According to r²SCAN, Na₂InSbI₃Br₃ (space group #1) has a density of 3.978 g/cm³, a mean distance to the nearest neighbour of 2.937 Å, a lattice constant a of 7.684 Å, a lattice constant b of 7.704 Å, a lattice constant c of 8.471 Å and a mean distance from I to its 4 nearest neighbours of 3.218 Å.
At the r²SCAN level, Cs3Li3Bi2 (space group R-3m) shows a mean electron mass of 0.18 m_e.
According to PBEsol, Ga₄NAs₂P (space group #160) has a lowest optical phonon at the zone centre (negative if imaginary) of 50.14 cm⁻¹.
According to r²SCAN, Ga₂AlBN₄ (space group #111) (+1.5% equibiaxial strain in (001)) has a volume of 9.8 Å³/atom.
At the PBEsol+D3(BJ) level, GaAl₃AsSb₃ (space group #156) (+1.2% [0001] uniaxial strain) shows an energy relative to the unstrained cell of 1.338 meV/atom and a uniaxial stress, positive in tension of 1.326 GPa.
According to HSE06, Cu5In (space group P-62m) has a calculated band gap of 0.00 eV.
At the r²SCAN level, ScAlN₂ (space group #10) shows a lowest optical phonon at the zone centre (negative if imaginary) of 169.3 cm⁻¹.
According to HSE06, Zn₂SeTe (space group #156) (at a pressure of 0.5 GPa) has a lowest optical phonon at the zone centre (negative if imaginary) of 28.60 cm⁻¹.
According to r2SCAN+rVV10, Y₂NiZn (space group #38) has a density of states within about 0.2 eV of the Fermi level of 0.825 states/eV per atom and a mean Fermi velocity of 2.932 10⁵ m/s.
According to PBEsol, K₆Cd₃O (space group #12) has a density of states within about 0.2 eV of the Fermi level of 0.513 states/eV per atom.
At the HSE06 level, Cd₃ZnSe₃Te (space group #8) (-1.5% [100] uniaxial strain) shows a volume of 28.8 Å³/atom.
At the SCAN+rVV10 level, Hg₃AsClI₂ (space group #6) shows a mean electron mass of 0.07 m_e.